Relaxed structures from a DFT study of the ligand transfer Cl* + Hacac → acac* + HCl, which hands acac to a top Pd atom (originally bonded to 4 Cl) on α-PdCl2(110)

They can include metastable forms and reference structures, such as a clean host or a free molecule. Learned potentials proposed many of the starting structures, and made any amorphous part.

A slab (C5Cl48H8O2Pd24), relaxed in r2SCAN+rVV10 with the first 20 atoms held:
87
Lattice="13.2985 0 0 6.4494 11.6299 0 0 0 27.5" pbc="T T F"
Cl 9.604 1.729 6
Cl 7.892 4.637 6
Cl 6.179 7.544 6
Cl 17.766 10.452 6
Cl 6.134 1.641 6.928
Cl 4.422 4.548 6.93
Cl 16.008 7.456 6.928
Cl 14.296 10.364 6.93
Pd 11.44 0.853 7.105
Pd 3.921 2.296 7.088
Pd 9.727 3.76 7.105
Pd 15.507 5.203 7.088
Pd 8.015 6.668 7.105
Pd 13.795 8.111 7.088
Pd 6.303 9.575 7.104
Pd 12.083 11.018 7.088
Cl 3.413 0.039 7.16
Cl 1.701 2.946 7.162
Cl 13.287 5.854 7.16
Cl 11.575 8.761 7.162
Cl 11.596 2.902 8.157
Cl 9.883 5.811 8.16
Cl 8.17 8.716 8.165
Cl 6.457 11.622 8.163
Cl 8.558 1.113 9.529
Cl 6.845 4.021 9.53
Cl 5.129 6.928 9.533
Cl 16.715 9.831 9.537
Cl 5.118 1.042 10.449
Cl 3.404 3.949 10.398
Cl 14.988 6.857 10.373
Pd 14.483 4.601 10.521
Cl 13.279 9.765 10.479
Pd 10.416 0.248 10.608
Pd 2.9 1.695 10.562
Pd 8.706 3.159 10.604
Cl 12.265 5.252 10.642
Pd 6.99 6.065 10.608
Pd 12.774 7.508 10.563
Pd 5.277 8.97 10.613
Pd 11.063 10.418 10.606
Cl 13.98 2.346 10.672
Cl 8.847 11.072 10.737
Cl 10.562 8.164 10.767
Cl 10.568 2.296 11.677
Cl 8.851 5.205 11.681
Cl 7.137 8.106 11.694
Cl 18.72 11.012 11.694
Cl 7.501 0.487 13.005
Cl 5.786 3.396 13.005
Cl 4.07 6.297 13.01
Cl 15.657 9.199 13.015
Cl 2.369 3.345 13.805
Cl 13.943 6.253 13.751
Cl 4.1 0.453 13.994
Pd 13.456 4.005 14.012
Pd 1.876 1.103 14.079
Pd 7.647 2.531 14.072
Pd 5.925 5.434 14.083
Pd 11.754 6.914 14.092
Pd 17.512 8.334 14.088
Cl 12.269 9.175 14.068
Pd 15.8 11.245 14.083
Cl 11.249 4.663 14.211
Pd 10.05 9.827 14.165
Cl 12.966 1.758 14.275
Cl 7.84 10.484 14.346
Cl 9.56 7.581 14.418
Cl 9.461 1.64 15.199
Cl 7.761 4.556 15.191
Cl 6.034 7.452 15.216
Cl 17.607 10.352 15.221
H 4.386 2.723 16.044
H 15.334 7.942 16.053
H 3.763 6.081 16.763
H 13.697 7.796 16.756
C 4.353 3.388 16.912
H 5.181 4.092 16.856
C 16.189 5.448 16.859
C 14.882 6.024 16.908
C 14.743 7.518 16.87
C 3.044 4.086 16.955
O 13.856 5.308 16.994
O 2.002 3.292 17.094
H 14.494 3.925 17.09
H 4.467 2.76 17.798
H 15.13 7.945 17.8

A slab (C5Cl48H8O2Pd24), relaxed in r2SCAN+rVV10 with the first 20 atoms held:
87
Lattice="13.2985 0 0 6.4494 11.6299 0 0 0 27.5" pbc="T T F"
Cl 9.604 1.729 6
Cl 7.892 4.637 6
Cl 6.179 7.544 6
Cl 17.766 10.452 6
Cl 6.134 1.641 6.928
Cl 4.422 4.548 6.93
Cl 16.008 7.456 6.928
Cl 14.296 10.364 6.93
Pd 11.44 0.853 7.105
Pd 3.921 2.296 7.088
Pd 9.727 3.76 7.105
Pd 15.507 5.203 7.088
Pd 8.015 6.668 7.105
Pd 13.795 8.111 7.088
Pd 6.303 9.575 7.104
Pd 12.083 11.018 7.088
Cl 3.413 0.039 7.16
Cl 1.701 2.946 7.162
Cl 13.287 5.854 7.16
Cl 11.575 8.761 7.162
Cl 11.599 2.901 8.156
Cl 9.884 5.813 8.156
Cl 8.171 8.716 8.163
Cl 6.46 11.627 8.159
Cl 8.546 1.104 9.517
Cl 6.835 4.009 9.517
Cl 5.113 6.918 9.526
Cl 16.713 9.822 9.514
Cl 14.99 6.856 10.338
Cl 5.117 1.042 10.419
Cl 3.411 3.952 10.525
Cl 13.285 9.767 10.514
Pd 10.412 0.241 10.583
Pd 2.904 1.697 10.603
Pd 8.701 3.151 10.587
Pd 14.49 4.604 10.556
Cl 12.269 5.253 10.576
Pd 6.979 6.056 10.59
Pd 12.778 7.509 10.552
Pd 5.274 8.964 10.594
Pd 11.066 10.418 10.598
Cl 8.847 11.07 10.682
Cl 13.991 2.354 10.789
Cl 10.568 8.165 10.783
Cl 10.566 2.284 11.652
Cl 8.846 5.203 11.653
Cl 7.132 8.096 11.673
Cl 18.725 11.017 11.659
Cl 7.516 0.497 13.007
Cl 5.802 3.399 13.011
Cl 4.072 6.3 13.026
Cl 15.685 9.22 12.99
Cl 13.956 6.244 13.69
Cl 4.105 0.444 13.936
Cl 11.253 4.655 13.987
Pd 11.77 6.91 14.046
Pd 1.893 1.108 14.14
Pd 7.666 2.542 14.071
Pd 13.477 4.007 14.07
Pd 5.936 5.44 14.086
Pd 17.532 8.349 14.078
Cl 12.287 9.174 14.139
Pd 10.063 9.82 14.127
Pd 15.831 11.265 14.064
Cl 2.401 3.365 14.187
Cl 7.844 10.474 14.187
Cl 12.993 1.768 14.416
Cl 9.578 7.573 14.416
Cl 9.492 1.656 15.188
Cl 7.773 4.564 15.194
Cl 6.038 7.456 15.217
Cl 17.656 10.382 15.182
H 15.055 8.5 15.82
O 15.041 6.013 16.837
H 14.487 5.152 16.898
H 10.286 5.757 16.91
C 14.725 8.348 16.854
O 13.168 4.398 17.045
C 14.162 6.981 16.972
H 13.992 9.112 17.102
H 10.691 4.045 17.225
C 12.374 5.356 17.215
C 12.827 6.71 17.17
H 12.128 7.524 17.298
C 10.924 5.077 17.476
H 15.607 8.45 17.488
H 10.713 5.241 18.537

A slab (C5Cl48H8O2Pd24), relaxed in r2SCAN+rVV10 with the first 20 atoms held:
87
Lattice="13.2985 0 0 6.4494 11.6299 0 0 0 27.5" pbc="T T F"
Cl 9.604 1.729 6
Cl 7.892 4.637 6
Cl 6.179 7.544 6
Cl 17.766 10.452 6
Cl 6.134 1.641 6.928
Cl 4.422 4.548 6.93
Cl 16.008 7.456 6.928
Cl 14.296 10.364 6.93
Pd 11.44 0.853 7.105
Pd 3.921 2.296 7.088
Pd 9.727 3.76 7.105
Pd 15.507 5.203 7.088
Pd 8.015 6.668 7.105
Pd 13.795 8.111 7.088
Pd 6.303 9.575 7.104
Pd 12.083 11.018 7.088
Cl 3.413 0.039 7.16
Cl 1.701 2.946 7.162
Cl 13.287 5.854 7.16
Cl 11.575 8.761 7.162
Cl 11.599 2.905 8.154
Cl 9.884 5.81 8.16
Cl 8.172 8.718 8.16
Cl 6.463 11.625 8.155
Cl 8.549 1.095 9.508
Cl 6.83 4.002 9.516
Cl 5.121 6.906 9.513
Cl 16.711 9.819 9.507
Cl 3.409 3.939 10.389
Cl 13.282 9.757 10.444
Cl 5.125 1.034 10.495
Cl 14.998 6.851 10.462
Pd 10.416 0.237 10.576
Pd 2.906 1.686 10.572
Cl 13.986 2.339 10.63
Pd 8.697 3.142 10.579
Pd 14.493 4.594 10.554
Pd 6.984 6.048 10.586
Pd 12.78 7.502 10.584
Pd 5.274 8.955 10.579
Pd 11.068 10.41 10.601
Cl 12.278 5.248 10.722
Cl 10.563 8.154 10.711
Cl 8.854 11.064 10.761
Cl 10.564 2.287 11.642
Cl 18.73 11.002 11.643
Cl 8.846 5.186 11.659
Cl 7.134 8.096 11.659
Cl 7.521 0.48 12.989
Cl 5.797 3.376 13.006
Cl 4.085 6.281 12.992
Cl 15.678 9.203 12.979
Cl 2.389 3.339 13.83
Cl 12.968 1.737 14.044
Pd 13.48 3.993 14.027
Cl 13.994 6.253 14.004
Pd 17.533 8.33 14.048
Cl 12.279 9.166 13.998
Pd 15.833 11.247 14.046
Cl 4.119 0.444 14.124
Pd 1.896 1.09 14.08
Pd 7.665 2.521 14.062
Pd 5.94 5.421 14.069
Pd 11.774 6.908 14.08
Pd 10.061 9.819 14.132
Cl 9.56 7.561 14.235
Cl 11.271 4.658 14.27
Cl 7.851 10.469 14.333
Cl 9.502 1.641 15.169
Cl 7.765 4.539 15.191
Cl 6.045 7.445 15.186
Cl 17.652 10.353 15.162
H 13.621 6.548 16.823
H 0.204 0.037 16.913
O 1.752 2.032 16.945
H 2.149 3.523 16.969
H 12.007 0.998 17.113
O 15.234 4.513 17.112
C 13.839 2.116 17.264
C 13.037 0.863 17.447
C 13.952 4.539 17.409
C 13.214 3.382 17.483
H 12.162 3.434 17.725
C 13.401 5.893 17.668
H 12.328 5.861 17.838
H 13.01 0.614 18.512
H 13.895 6.324 18.542

A slab (C5Cl47H7O2Pd24), relaxed in r2SCAN+rVV10 with the first 20 atoms held:
85
Lattice="13.2985 0 0 6.4494 11.6299 0 0 0 27.5" pbc="T T F"
Cl 9.604 1.729 6
Cl 7.892 4.637 6
Cl 6.179 7.544 6
Cl 17.766 10.452 6
Cl 6.134 1.641 6.928
Cl 4.422 4.548 6.93
Cl 16.008 7.456 6.928
Cl 14.296 10.364 6.93
Pd 11.44 0.853 7.105
Pd 3.921 2.296 7.088
Pd 9.727 3.76 7.105
Pd 15.507 5.203 7.088
Pd 8.015 6.668 7.105
Pd 13.795 8.111 7.088
Pd 6.303 9.575 7.104
Pd 12.083 11.018 7.088
Cl 3.413 0.039 7.16
Cl 1.701 2.946 7.162
Cl 13.287 5.854 7.16
Cl 11.575 8.761 7.162
Cl 11.587 2.901 8.172
Cl 9.872 5.8 8.182
Cl 8.17 8.716 8.163
Cl 6.458 11.623 8.161
Cl 8.581 1.125 9.549
Cl 5.177 6.955 9.53
Cl 16.758 9.856 9.538
Cl 6.849 4.025 9.573
Cl 3.338 3.922 10.293
Cl 13.215 9.728 10.349
Cl 5.059 1.01 10.384
Pd 2.842 1.668 10.517
Cl 14.938 6.835 10.486
Pd 14.435 4.579 10.587
Pd 12.724 7.483 10.623
Pd 5.3 8.984 10.642
Pd 11.005 10.386 10.555
Pd 10.425 0.255 10.65
Cl 13.923 2.322 10.66
Pd 8.689 3.149 10.673
Pd 6.99 6.063 10.664
Cl 10.506 8.134 10.748
Cl 8.796 11.05 10.757
Cl 12.248 5.244 10.961
Cl 7.146 8.11 11.74
Cl 18.73 11.022 11.74
Cl 10.542 2.285 11.762
Cl 8.805 5.172 11.797
Cl 3.991 6.296 12.843
Cl 7.397 0.384 12.896
Cl 5.601 3.296 12.91
Cl 15.61 9.193 12.882
Cl 2.243 3.292 13.647
Cl 4.004 0.358 13.865
Cl 12.211 8.992 13.865
Pd 7.436 2.413 14.008
Pd 5.751 5.338 13.987
Pd 17.431 8.301 13.982
Pd 15.698 11.2 14.007
Pd 1.833 1.088 14.232
Pd 10.058 9.729 14.292
Cl 14.229 6.387 14.392
Pd 13.647 4.164 14.628
Cl 7.886 10.475 14.728
Cl 13.004 1.906 14.758
Pd 12.007 6.896 14.793
Cl 9.725 7.514 14.85
Cl 5.909 7.357 15.13
Cl 17.513 10.308 15.15
Cl 9.265 1.574 15.168
Cl 7.447 4.377 15.189
O 12.116 4.995 15.759
O 9.571 5.418 16.695
H 14.515 5.579 16.991
C 12.428 5.076 17.068
H 14.184 3.856 17.156
C 13.855 4.853 17.468
C 10.067 5.432 17.812
C 11.492 5.302 18.032
H 13.962 4.928 18.548
H 8.164 5.39 18.782
C 9.2 5.598 19.039
H 11.853 5.338 19.052
H 9.274 6.634 19.383
H 9.525 4.957 19.859
